DFT results

crystal	space group	case	method	remark	result
hexagonal GaIr3Y2	No. 194	(10-10) surface plane, 9.5 Å thick film	DFT-PBEsol	-	density of states within about 0.2 eV of the Fermi level 0.690 states/eV per atom
rhombohedral Au3Pt	No. 166	(11-20) surface plane, 4.3 Å thick film	hybrid DFT (HSE06)	doubtful	density of states within about 0.2 eV of the Fermi level 0.487 states/eV per atom
rhombohedral Al3Ag2	No. 166	(10-11) surface plane, 7.6 Å thick film	DFT (LDA)	-	density of states within about 0.2 eV of the Fermi level 0.345 states/eV per atom
orthorhombic sodium nickel dioxide	No. 59	(010) surface plane, 11.3 Å thick film	optB88-vdW	-	density of states within about 0.2 eV of the Fermi level 0.273 states/eV per atom
cubic HgTm	No. 221	(110) surface plane, 7.8 Å thick film	DFT-PBEsol	-	density of states within about 0.2 eV of the Fermi level 4.803 states/eV per atom; spin polarisation near the Fermi level -85.39 %; largest spin moment on one atom 1.268 μB
Rh4Pt5Zn	P4/mmm	(101) surface, 10.8 Å film	HISS	-	density of states within about 0.2 eV of the Fermi level 0.771 states/eV per atom
tetragonal VZr2Si2	No. 127	-	SOGGA	-	density of states within about 0.2 eV of the Fermi level 0.587 states/eV per atom
Zn3YCa2	-	film with its surfaces parallel to the (110) planes, around 8 angstroms thick, outermost calcium swapped out for strontium	DFT (r2SCAN)	-	density of states within about 0.2 eV of the Fermi level 0.847 states/eV per atom
CoTi2Ge2	P4/mbm	(100) surface, 12.1 Å film	SOGGA	-	density of states within about 0.2 eV of the Fermi level 0.626 states/eV per atom
Hf5Pd3	P4/mmm	(110) surface, 11.4 Å film	r2SCAN+SOC	-	density of states within about 0.2 eV of the Fermi level 0.779 states/eV per atom
cubic polonium	No. 221	(311) surface plane, 6.0 Å thick film	DFT (r2SCAN)	-	density of states within about 0.2 eV of the Fermi level 0.305 states/eV per atom
monoclinic FeSc2C2	No. 12	-	DFT-PBEsol	-	density of states within about 0.2 eV of the Fermi level 0.581 states/eV per atom; spin polarisation near the Fermi level 15.28 %; shear modulus (Hill average) 74.74 GPa; Young's modulus (Hill average) 191.0 GPa; largest spin moment on one atom 0.509 μB; Poisson's ratio (Hill average) 0.278
tetragonal Zn3Pd	No. 139	(100) surface plane, 9.2 Å thick film	r2SCAN-L	-	density of states within about 0.2 eV of the Fermi level 0.317 states/eV per atom
Co4Ni5	I4/mmm	(100) surface, 7.4 Å film	r2SCAN+rVV10	-	density of states within about 0.2 eV of the Fermi level 0.973 states/eV per atom; spin polarisation near the Fermi level -72.50 %; largest spin moment on one atom 2.119 μB
LaYAgCu	F-43m	-	r2SCAN+SOC	-	density of states within about 0.2 eV of the Fermi level 0.685 states/eV per atom; mean Fermi velocity 4.229 10⁵ m/s
hexagonal HfBe2	No. 191	(11-20) surface plane, 7.5 Å thick film	DFT (r2SCAN)	-	density of states within about 0.2 eV of the Fermi level 0.899 states/eV per atom
hexagonal Ni3PtCo3	No. 176	(0001) surface plane, 10.2 Å thick film	hybrid DFT (HSE06)	-	density of states within about 0.2 eV of the Fermi level 0.246 states/eV per atom; spin polarisation near the Fermi level -7.99 %; largest spin moment on one atom 2.313 μB
tetragonal RuHf2	No. 123	(110) surface plane, 6.8 Å thick film	vdW-DF3-opt1	-	density of states within about 0.2 eV of the Fermi level 0.865 states/eV per atom
monoclinic SnInPt2Ba	No. 11	(010) surface plane, 7.0 Å thick film	DFT (r2SCAN)	-	density of states within about 0.2 eV of the Fermi level 0.512 states/eV per atom
orthorhombic RhMgSi2	No. 63	(010) surface plane, 13.4 Å thick film	DFT (LDA)	-	density of states within about 0.2 eV of the Fermi level 0.278 states/eV per atom
tetragonal GaInYLa	No. 99	(110) surface plane, 10.4 Å thick film	DFT-PBEsol	-	density of states within about 0.2 eV of the Fermi level 0.817 states/eV per atom
orthorhombic Ni2LaGeN	No. 63	(100) surface plane, 3.7 Å thick film	hybrid DFT (HSE06)	-	density of states within about 0.2 eV of the Fermi level 0.358 states/eV per atom
orthorhombic AgSrBa2	No. 62	(100) surface plane, 12.7 Å thick film	vdW-DF-cx	-	density of states within about 0.2 eV of the Fermi level 1.034 states/eV per atom
Hf3Zr2Ti2N7	C2/m	(100) surface, 9.8 Å film	DFT-PBEsol	-	density of states within about 0.2 eV of the Fermi level 0.390 states/eV per atom
WPt4Cu3	I4/mmm	-	BEEF-vdW	-	density of states within about 0.2 eV of the Fermi level 0.534 states/eV per atom
HfNbInC	P-3m1	-	HSE12s	-	density of states within about 0.2 eV of the Fermi level 0.215 states/eV per atom
Au3Cu	Pm-3m	(311) surface, 3.6 Å film	WC	doubtful	density of states within about 0.2 eV of the Fermi level 0.274 states/eV per atom
trigonal Pd2ScMg2	No. 164	(10-10) surface plane, 11.7 Å thick film	r2SCAN+SOC	-	density of states within about 0.2 eV of the Fermi level 0.453 states/eV per atom
monoclinic Zr2SSeTe2	No. 6	nanosheet, layer count 3	N12	-	density of states within about 0.2 eV of the Fermi level 0.194 states/eV per atom
trigonal Bi2AgNi	No. 164	(11-20) surface plane, 12.9 Å thick film	DFT (r2SCAN)	doubtful	density of states within about 0.2 eV of the Fermi level 0.420 states/eV per atom
Sr2IrAuIn4	Amm2	(010) surface, 11.2 Å film	DFT (LDA)	-	density of states within about 0.2 eV of the Fermi level 0.651 states/eV per atom
orthorhombic PdTa3	No. 65	(100) surface plane, 10.3 Å thick film	r2SCAN+SOC	-	density of states within about 0.2 eV of the Fermi level 0.969 states/eV per atom